OFR2 predicts that ScCu<sub>4</sub>In in F-43m (+0.8% uniaxial strain along [001]) has a density of states within about 0.2 eV of the Fermi energy of 0.106 states/eV per atom, a strain-induced change in total energy of 0.274 meV/atom and a stress along the uniaxial loading direction (positive for tension) of 1.156 GPa.
r2SCAN gives Zr<sub>2</sub>VMo<sub>2</sub> in R-3m (on the lattice of Ti2VMo2) a density of states within about 0.2 eV of the Fermi energy of 0.943 states/eV per atom.
PBEsol gives Sc<sub>2</sub>InN<sub>3</sub> in I4/mmm a calculated minimum vertical band gap of 0.479 eV.
PBEsol predicts that TiTaGaC in P-3m1 has a lowest optical-branch frequency at the BZ center (negative for an imaginary mode) of 77.97 cm-1.